Simulation summary

Pt2Cu (P3m1), Ag substituting for Pt (site 1 of 4), 1 in 24 by HSE -> DOS within ~0.4 eV of EF 0.499 states/eV per atom
hafnium niobium tungsten carbide (Hf2NbWC4) (C2/m, #12) by GGA-PBEsol -> DOS within ~0.2 eV of EF 0.321 states/eV per atom, G_VRH 214.3 GPa, polycrystalline Young's modulus (Hill) 520.4 GPa, polycrystalline Poisson's ratio ν (Hill average) 0.214, vL (polycrystal) 6.859 km s⁻¹, polycrystalline transverse sound velocity 4.138 km s⁻¹
Ca4MgAg intermetallic (P4/mmm, #123), Au_Ag defect, 1/4 substitution by r²SCAN -> substitution energy E_sub -1.15 eV
matlockite-type cerium(III) oxychloride(100) slab, 6.0 Å slab by GGA-PBEsol -> largest atomic spin magnetic moment 0.930 μB, DOS within ~0.2 eV of EF 2.531 states/eV per atom, DOS spin polarization near EF 99.89 %